| Compound | Symmetry | Method | Result |
|---|---|---|---|
| Y4PTeSe2 | P2/m | r2SCAN+rVV10 | unscreened plasma energy of free electrons 3.74 eV; least unscreened plasma energy over polarisations 2.94 eV; lowest plasmon 2.13 eV; width of clear window above plasmon 0.00 eV; plasmonic quality −ε1/ε2 at 633 nm 0.40; sunlight absorbed by an opaque piece 51 % |
| TiPd | P4/mmm | DFT-r2SCAN | unscreened plasma energy of free electrons 5.46 eV; least unscreened plasma energy over polarisations 5.17 eV; lowest plasmon 11.40 eV; plasmonic quality −ε1/ε2 at 633 nm 0.35; sunlight absorbed by an opaque piece 38 %; daylight through a 10 nm film 30 % |
| Ca<sub>2</sub>Ge<sub>2</sub>Sb | P4/mbm | r2SCAN+rVV10 | unscreened plasma energy of free electrons 3.84 eV; least unscreened plasma energy over polarisations 3.63 eV; lowest plasmon 14.39 eV; plasmonic quality −ε1/ε2 at 633 nm 0.26; sunlight absorbed by an opaque piece 43 %; daylight through a 10 nm film 22 % |
| Y<sub>8</sub>CP<sub>3</sub>Te<sub>4</sub> | R-3m | r2SCAN+rVV10 | unscreened plasma energy of free electrons 3.19 eV; least unscreened plasma energy over polarisations 2.22 eV; lowest plasmon 16.21 eV; sunlight absorbed by an opaque piece 65 %; daylight through a 10 nm film 47 %; width of hyperbolic range 0.23 eV |
| VRe | Pm-3m | DFT-r2SCAN | unscreened plasma energy of free electrons 5.47 eV; lowest plasmon 12.39 eV; sunlight absorbed by an opaque piece 38 %; daylight through a 10 nm film 16 %; mean interband ε2 from 800 to 2500 nm 59 |
| Ca<sub>7</sub>Pd<sub>2</sub>Ag<sub>2</sub> | Imm2 | DFT-r2SCAN | unscreened plasma energy of free electrons 3.23 eV; least unscreened plasma energy over polarisations 3.10 eV; lowest plasmon 9.06 eV; plasmonic quality −ε1/ε2 at 633 nm 1.4; sunlight absorbed by an opaque piece 32 %; daylight through a 10 nm film 51 % |
| ScAg<sub>4</sub>Sn | P6/mmm | DFT-r2SCAN | unscreened plasma energy of free electrons 4.49 eV; least unscreened plasma energy over polarisations 4.03 eV; lowest plasmon 9.81 eV; plasmonic quality −ε1/ε2 at 633 nm 0.46; sunlight absorbed by an opaque piece 37 %; daylight through a 10 nm film 28 % |
| Pd3Ge2 | Cmcm | DFT-r2SCAN | unscreened plasma energy of free electrons 5.39 eV; least unscreened plasma energy over polarisations 4.45 eV; lowest plasmon 17.53 eV; plasmonic quality −ε1/ε2 at 633 nm 0.22; sunlight absorbed by an opaque piece 37 %; daylight through a 10 nm film 26 % |
| La<sub>2</sub>ScRh<sub>3</sub>As<sub>4</sub> | P-4m2 | DFT-r2SCAN | unscreened plasma energy of free electrons 3.27 eV; least unscreened plasma energy over polarisations 1.79 eV; lowest plasmon 16.25 eV; sunlight absorbed by an opaque piece 52 %; daylight through a 10 nm film 33 %; width of hyperbolic range 0.00 eV |
| Ca<sub>2</sub>BN | C2/m | r2SCAN+rVV10 | unscreened plasma energy of free electrons 2.87 eV; least unscreened plasma energy over polarisations 1.95 eV; lowest plasmon 2.91 eV; width of clear window above plasmon 0.05 eV; plasmonic quality −ε1/ε2 at 633 nm 0.19; sunlight absorbed by an opaque piece 52 % |
| Ta10TeSe3 | P4mm | r2SCAN+rVV10 | unscreened plasma energy of free electrons 3.37 eV; least unscreened plasma energy over polarisations 1.49 eV; lowest plasmon 21.48 eV; sunlight absorbed by an opaque piece 47 %; daylight through a 10 nm film 26 %; width of hyperbolic range 0.00 eV |
| Mg<sub>2</sub>PdAu<sub>4</sub>Zn | P4/mmm | DFT-r2SCAN | unscreened plasma energy of free electrons 7.45 eV; least unscreened plasma energy over polarisations 6.95 eV; plasmonic quality −ε1/ε2 at 633 nm 0.98; sunlight absorbed by an opaque piece 23 %; daylight through a 10 nm film 32 %; width of hyperbolic range 0.00 eV |